First-principles data

amorphous Si3N4 with 4.3 NH2 and 4.3 NH per nm², reaction [C4H10O3Si]H* + HfCp(NMe2)3 → [C4H10O3Si]Hf(C5H5)(NMe2)2* + HNMe2 (HfCp(NMe2)3 = (cyclopentadienyl)tris(dimethylamido)hafnium) at a full inhibitor layer of butyltrihydroxysilane (bound by Si(nBu)(OH)3 + NH2* → SiC4H11O3* + NH3; 3.4 per nm²), 1.16 nm² cell, gas at 10 Pa
functional: transition-state theory on r2SCAN+rVV10
remark: not checked against measurements; an unconfirmed saddle; its edge-sharing tetrahedra may be unusually reactive; one patch of a glass that a learned potential made; the separated products may be too high; the slab has a lower form; with estimated vibrations
log10(net TOF / s⁻¹) at 150 °C, without competing reactions: -6.1
log10(net TOF / s⁻¹) at 250 °C, without competing reactions: -6.1
log10(net TOF / s⁻¹) at 350 °C, without competing reactions: -6.1

aluminium nitride (space group P63mc, no. 186), Fe_Al at the PSF on the (11-20) plane, with a shift of 1/2[1-101], charge 0
functional: HSE06 on r2SCAN geometries
remark: not checked against measurements
E_seg at the site nearest the fault plane, negative for binding: -0.151 eV

the gas-phase ion-pair formation e⁻ + Ti(NEtMe)4 → Ti(NEtMe)3⁺ (rearranged) + NEtMe⁻ + e⁻
functional: ωB97M-V//ωB97X-D3(BJ)
remark: not checked against measurements
thermodynamic energy threshold E_thr at 0 K: 8.09 eV

CH3CCH adsorbed on Al/Ni-terminated NiAl(110)
functional: r2SCAN+rVV10//rev-vdW-DF2
remark: the same calculation in rev-vdW-DF2 missed its lab check
chemisorption or physisorption energy (negative if bound): -2.29 eV
formation energy referenced to gas-phase CH4 and H2: 3.02 eV

adatom of palladium on the (011)-oriented surface of MnP-type PdSi terminated by silicon atoms, ideal cut, lowest-energy termination
functional: RPBE + transition-state theory with r2SCAN vibrations
remark: the same calculation in r2SCAN missed its lab check on pure metals' adatoms; this ideal face wouldn't be stable in equilibrium
log10 of the defect diffusivity along [100] in cm²/s at 300 °C: -8.1
log10 of the surface-layer thickness–diffusivity product for mass transport (δD, cm^3 s^-1), 100 °C, along [100], at exact stoichiometry: -32.1
log10 of the surface-layer thickness–diffusivity product for mass transport (δD, cm^3 s^-1), 300 °C, along [100], at exact stoichiometry: -24.0
log10 of the surface-layer thickness–diffusivity product for mass transport (δD, cm^3 s^-1), 400 °C, along [100], at exact stoichiometry: -21.8

gas-phase reaction Hf(MeCp)2(CH3)2 + SiH3NHSiH3 → Hf(N(SiH3)2)(MeCp)2(CH3) + CH4, second reactant: a molecular model of an imide bridge; surface modeled: silicon nitride
functional: ωB97X-D3(BJ)
singlet TS entropy relative to isolated reactants (T = 298 K, p = 1 bar): -231.7 J/(mol K)
zero-point energy correction to the activation enthalpy from separated reactants (singlet pathway): 5.5 kJ mol⁻¹

HCOOH(a) → CHOH(a) + O(a) on the Mo(110) surface with a preadsorbed oxygen density of 6.2 atoms/nm², 1.12 nm² cell
functional: optB88-vdW//rev-vdW-DF2
remark: the same calculation in rev-vdW-DF2 missed its lab check on clean surfaces' barriers; the layer rearranges into a higher form than its reference, and a lower one may exist; the barrier may be too high, as the path starts above the reactants' lowest state
activation barrier relative to the adsorbed reactant: 0.35 eV

the gas-phase ion-pair formation e⁻ + H2S → SH⁺ + H⁻ + e⁻
functional: ωB97M-V//ωB97X-D3(BJ)
remark: not checked against measurements
thermodynamic energy threshold E_thr at 0 K: 13.48 eV

Nb (space group Im-3m), free-standing 0.75 nm diameter [111] nanowire, 7 atoms per repeat
functional: PBEsol on rescaled r2SCAN geometries
N(E_F): 1.33 states/(eV atom)

gaseous NbOBr, name: bromooxoniobium
functional: ωB97M-V//ωB97X-D3(BJ)
remark: not checked against measurements
vertical IE: 7.97 eV
adiabatic ionization energy: 7.84 eV
E(neutral) − E(anion) with both at the neutral equilibrium geometry: 1.49 eV
electron affinity E(optimized neutral) − E(optimized anion): 1.69 eV
anion vertical electron detachment energy (VEDE): 1.79 eV

aqueous cleavage of the B-O bond of B(OH)2-OPO(OH)2 (a cluster model of borophosphosilicate glass) by water (helped by H3PO4), 3 further explicit waters, etchant at 1 mol/L, associative path
functional: B3LYP-D4/C-PCM
remark: this method missed its lab check
increase in Gibbs energy at 25 °C across the pair of points setting the barrier in ωB97M-V: 28.4 kJ mol⁻¹

gas-phase reaction ReCp(CO)2(CNMe) → ReCp(CO)2 + CNMe, CNMe: methyl isocyanide
functional: a collision-limit estimate on PBE0-D3(BJ)
remark: not checked against measurements
log10 of an upper bound on the high-pressure rate constant in s⁻¹ at 200 °C: -15.6
log10 of an upper bound on the high-pressure rate constant in s⁻¹ at 300 °C: -9.7
log10 of an upper bound on the high-pressure rate constant in s⁻¹ at 400 °C: -5.7

O on N's site in a stack of amorphous HfO2 between TaN(001) electrodes with 4.8 more O per nm², 4.4 Å inside the electrode from interface 1, at a site bonded to 6 Ta, 8.0×10¹³ per cm²
functional: LAK
remark: one site in one model
Bader partial charge of O: -1.46 e

reaction Sc(cyclo[C(CH2)CHCHCHCH])(MeCp)* → Sc(MeCp)* + cyclo[C(CH2)CHCHCHCH]* on Al/Sc-terminated Al3Sc(111)
functional: rev-vdW-DF2
remark: this method missed its lab check; DFT didn't follow the whole path
activation barrier relative to the adsorbed reactant: 0.64 eV

the reaction MoCp2(NH)* → MoCp(NH)* + (Cp)* on Mo/N-terminated β-Mo2N(001)
functional: r2SCAN+rVV10//rev-vdW-DF2
remark: this method puts whole depositions too far uphill; the program warned about an electronic state
reaction energy for separately adsorbed reactants and products: -0.97 eV

Si + Cs system (two neutral atoms in free space), lowest electronic state found, spin-unrestricted
functional: scalar-relativistic r2SCAN
net number of unpaired spins at a separation of 2 Å: 1
net number of unpaired spins at a separation of 2.2 Å: 1
net number of unpaired spins at a separation of 2.4 Å: 3
net number of unpaired spins at a separation of 2.6 Å: 3
net number of unpaired spins at a separation of 2.8 Å: 3

Cu(111) (clean surface), reaction HBpin → C6H12BO2* + H* (by C-H scission; HBpin = pinacolborane), 0.88 nm² cell, gas at 10 Pa
functional: transition-state theory on r2SCAN+rVV10
remark: this method missed its lab check on sticking probabilities; assumes that the H is carried off; with estimated vibrations
log10(net TOF / s⁻¹) at 150 °C, without competing reactions: -6.7
log10(net TOF / s⁻¹) at 250 °C, without competing reactions: -5.3
log10(net TOF / s⁻¹) at 350 °C, without competing reactions: -4.3
log10(net TOF / s⁻¹) at 450 °C, without competing reactions: -3.6

extrinsic stacking fault on (1 1 1) with displacement vector 1/6[1 1 -2] on each of two planes in fcc Au
functional: r2SCAN + Landauer transport
remark: this method missed its lab check
Sharvin-corrected specific resistance: 0.0406 fΩ m²
average electron reflection coefficient: 3.31 %
conductance per area from the Landauer formula: 0.8160 ×10¹⁵ S/m²

crystalline ZnCl2 (space group Pna21), etch reaction ZnCl2(s) + pyridine(g) → ZnCl2(py)(g) (py = pyridine)
functional: ωB97M-V//r2SCAN+rVV10
remark: only r2SCAN+rVV10 has a lab check's verdict
ΔE_rxn per atom removed (overall reaction): 0.41 eV

ion-pair production in the gas phase (e + GaH3(CO) → CO⁺ + GaH3⁻ + e)
functional: B2GP-PLYP-D3(BJ)//ωB97X-D3(BJ)
remark: not checked against measurements
thermodynamic energy threshold E_thr at 0 K: 14.12 eV

SiCH2CHCH2 adsorbed on the Ni/Si-terminated NiSi(111) surface
functional: rev-vdW-DF2
remark: a pose that displaces a surface atom is lower
net Bader charge of the adsorbate: -1.02 e
Δφ on adsorption at 1.16 nm² per adsorbate: -0.48 eV
highest harmonic wavenumber of the adsorbate: 2990 cm^-1

InGaZnO4 (space group P2/m), vacancy of In next to a vacancy of O, with its cations ordered, on the In site with 6 O neighbours at a mean 2.19 Å and the O site with 3 In + 1 Zn neighbours at a mean 2.12 Å, net spin 1 μB at charge +2 and 2 μB at charge +1, in a metastable form at charge +1
functional: r2SCAN meta-GGA
remark: one charge is never the lowest (negative U); a lower electronic state was found; one charge would lose its carrier to a band; such barriers missed their lab check, and real ones can be far lower
classical activation energy for hole capture at charge +1, from the CC diagram: 0.39 eV

TiBr_ad → Ti_ad + Br_ad on TiN (100) (N/Ti termination)
functional: rev-vdW-DF2
stretched Ti-Br bond length in the TS geometry (bond breaking): 3.87 Å
ν‡ (magnitude of the imaginary frequency, fixed slab): 32 cm^-1
Bader charge on the adsorbate in the transition state (net): -0.10 e
ZPE(TS) − ZPE(reactant state): -0.01 eV

W (space group Im-3m), H trapped at a vacancy, H next to 5 W, including the vacancy's formation, H taken from H2 gas
functional: RPBE on rescaled r2SCAN geometries
remark: not checked against measurements
dissolution energy neglecting zero-point vibrations: 3.08 eV

N on O's site in a stack of orthorhombic Hf0.5Zr0.5O2 between W(001) electrodes with 6.0 more O per nm², 1.3 Å from the electrode's outer plane at interface 2, at a site bonded to 1 Hf + 2 W, 7.5×10¹³ per cm²
functional: HSE06 hybrid DFT
remark: one site in one model; only its sign was checked against measurements
electron barrier shift (positive for an increase in effective work function): 0.05 eV

the reaction CH* → C* + H* on Hf/N-terminated HfN(100)
functional: optB88-vdW//rev-vdW-DF2
remark: the same calculation in rev-vdW-DF2 missed its lab check; the program warned about an electronic state
activation barrier relative to the adsorbed reactant: 1.20 eV

gas-phase dissociative ionization e⁻ + SnMe(OH)3 → Sn(OH)3 + CH3⁺ + 2 e⁻
functional: CCSD(T)//ωB97X-D3(BJ)
remark: not checked against measurements
thermodynamic energy threshold E_thr at 0 K: 12.80 eV

rocksalt-structured AlN with 33.3% of its cation sites taken by Ca and 16.7% by V, stress-free, one quasi-random Al24Ca16V8N48 cell
functional: DFT (PBEsol)
remark: not checked against measurements
a: 4.419 Å

copper dialuminide (space group I4/mcm, no. 140), Co on the Cu site (CoCu)
functional: RPBE + defect scattering theory
remark: not checked against measurements
direction-averaged residual resistivity per atomic percent in the dilute limit: 2.93 μΩ cm per at.%

reaction WSCl4(g) + e⁻ → WSCl3⁺(g) + Cl(g) + 2e⁻
functional: PBE0-D3(BJ)//ωB97X-D3(BJ)
remark: not checked against measurements
thermodynamic energy threshold E_thr at 0 K: 10.62 eV

baddeleyite-type hafnium dioxide, Mo interstitial defect (Mo_i), charge -3, spin 1/2, about C1 symmetry, nucleus: O with 3 Hf at 2.05 to 2.10 Å, 2.97 Å from the atom with the most spin
functional: HSE06 hybrid DFT
remark: this charge is never the stable one
¹⁷O HFC principal value A_ii (lowest in magnitude): -26.4 MHz
¹⁷O principal hyperfine coupling constant (middle by magnitude): -26.6 MHz
largest-magnitude principal value of the ¹⁷O hyperfine tensor: -47.0 MHz
core contribution to the ¹⁷O Fermi contact term: 5.17 MHz

antipolar orthorhombic (Pbca) Hf0.5Zr0.5O2 with Ce on 6.25% of the cation sites, clamped to the polar phase's (111) plane at +1% biaxial strain, in its own lowest orientation, one quasi-random Hf15Zr15Ce2O64 cell
functional: r2SCAN+rVV10
O effective coordination number: 3.4
average bond length l_av of O: 2.156 Å